Calculated properties

compound, space group, functional, theoretical VBM–CBM gap [eV]
ZnAlSiN3, #8, DD-r2SCANH with spin-orbit coupling, 4.7